Calculated properties

At the HSE06+D3 level, Bi2S2BrI (space group Pmm2) shows a calculated smallest direct gap of 2.215 eV.